We ran DFT-r2SCAN on the (0001) surface plane of hexagonal VGe2 (vanadium germanide) (P6222, No. 180) and found that its E_vac − EF is 4.31 eV.
When the (0001) surface plane of hexagonal Laves phase Mg2Ir3Si is calculated with DFT-r2SCAN, the E_vac − EF is 3.72 eV.
We ran DFT-r2SCAN on the (0001) surface plane of rhombohedral Li-Mg-Ga compound Li2MgGa (R-3m, No. 166) and found that its E_vac − EF is 2.92 eV.
When the (0001) surface plane of hexagonal Mg2Nb3AlB12 (magnesium niobium aluminum boride) (P6/mmm, No. 191) is calculated with DFT-r2SCAN, the E_vac − EF is 3.74 eV.
When the (01-11) surface of K2H (P-3m1) is calculated with DFT-r2SCAN, the E_vac − EF is 2.07 eV.
When the (110) surface plane of tetragonal TaGeSi (I4mm, No. 107) is calculated with DFT-r2SCAN, the E_vac − EF is 4.09 eV.
When the (100) surface plane of cubic Pr-Os compound PrOs2 (Fd-3m, No. 227) is calculated with DFT-r2SCAN, the E_vac − EF is 3.39 eV.
When the (0001) surface plane of trigonal GeAsSe (P-3m1, No. 164) is calculated with r²SCAN+rVV10, the E_vac − EF is 4.72 eV.
We ran r²SCAN+D4 on the (0001) surface plane of rhombohedral Hf2Zr2AsN4Br2 (R-3m, No. 166) and found that its E_vac − EF is 5.60 eV.
We ran DFT-r2SCAN on the (0001) surface of Li3Mn3Sn2 (P-3m1) and found that its E_vac − EF is 3.72 eV.
We ran DFT-r2SCAN on the (100) surface plane of CuAu-type NiPt and found that its E_vac − EF is 4.74 eV.
We ran DFT-r2SCAN on the (210) surface plane of orthorhombic WNiB2 (tungsten nickel boride) (Pnma, No. 62) (spin-restricted) and found that its E_vac − EF is 4.85 eV.